HfGe4Bi5 (P-3m1)
functional: r2SCAN+rVV10
formation energy from the elements: 0.07 eV/atom

CaMgFeTe3 (Cc)
functional: r2SCAN meta-GGA
formation energy from the elements: -0.86 eV/atom

W2Fe8Si5 (P42/mnm)
functional: r2SCAN meta-GGA
formation energy from the elements: -0.12 eV/atom

ZnSi2Bi2 (P3)
functional: r2SCAN+rVV10
formation energy from the elements: 0.08 eV/atom

Ti2AlC MAX phase (P63/mmc)
functional: r2SCAN meta-GGA
formation energy from the elements: -0.79 eV/atom

RbPaS3 (R-3)
functional: HSEsol
formation energy from the elements: -1.75 eV/atom

MoCoPd3P5 (Pnma)
functional: r2SCAN+rVV10
formation energy from the elements: -0.40 eV/atom

NiAuTe (P1)
functional: r2SCAN+rVV10
formation energy from the elements: -0.09 eV/atom

RhOSe (P21/c)
functional: r2SCAN+rVV10
formation energy from the elements: -0.56 eV/atom

BiTi2O5 (P4/mmm)
functional: r2SCAN+U+rVV10
formation energy from the elements: -2.52 eV/atom

Zn4HfN4 (C2/m)
functional: r2SCAN meta-GGA
formation energy from the elements: -0.46 eV/atom

GaRuO3 (P21/c)
functional: r2SCAN meta-GGA
formation energy from the elements: -1.49 eV/atom

NbVO4F2 (P-1)
functional: r2SCAN+rVV10
formation energy from the elements: -2.85 eV/atom

Sr3NiO4 (Pmmm)
functional: r2SCAN+U
formation energy from the elements: -2.56 eV/atom

Mn2MoO6 (P-31m)
functional: r2SCAN+U
formation energy from the elements: -1.91 eV/atom

CsMn4NCl6 (Pm)
functional: r2SCAN+U+rVV10
formation energy from the elements: -1.49 eV/atom

AlTi3S6 (P-1)
functional: r2SCAN meta-GGA
formation energy from the elements: -1.48 eV/atom

CaNbO2N (Pmc21)
functional: r2SCAN meta-GGA
formation energy from the elements: -2.54 eV/atom

LiGaSn7 (P-43m)
functional: r2SCAN+rVV10
formation energy from the elements: -0.10 eV/atom

K4Na2Hg3PbSn2 (Cmcm)
functional: r2SCAN+rVV10
formation energy from the elements: -0.27 eV/atom

BeGa2GeN4 (Pc)
functional: r2SCAN meta-GGA
formation energy from the elements: -0.68 eV/atom

GaAsO4 (Pnc2)
functional: r2SCAN+rVV10
formation energy from the elements: -1.67 eV/atom
expt.: GaAsO4 (P3121): formation enthalpy = -240.6 kcal/mol (298 K)

ZnPdV2O6 (C2/m)
functional: r2SCAN+U
formation energy from the elements: -1.80 eV/atom

LiAlMo4O8 (Pmc21)
functional: r2SCAN+U
formation energy from the elements: -2.20 eV/atom

Ru2WReO8 (Pnn2)
functional: r2SCAN meta-GGA
formation energy from the elements: -1.60 eV/atom

BaZn3O4 (Pmn21)
functional: r2SCAN meta-GGA
formation energy from the elements: -1.89 eV/atom

trirutile LiV2F6
functional: r2SCAN+U
formation energy from the elements: -3.16 eV/atom

MnAuF3 (P1)
functional: r2SCAN+U
formation energy from the elements: -2.18 eV/atom

CsTaS3 (Cmc21)
functional: r2SCAN+rVV10
formation energy from the elements: -1.37 eV/atom

MnCo2As (I-4m2)
functional: r2SCAN meta-GGA
formation energy from the elements: -0.06 eV/atom

BaSr2MoSe6 (P1)
functional: r2SCAN meta-GGA
formation energy from the elements: -1.57 eV/atom

Na3TbHfO5 (C2/c)
functional: r2SCAN meta-GGA
formation energy from the elements: -2.91 eV/atom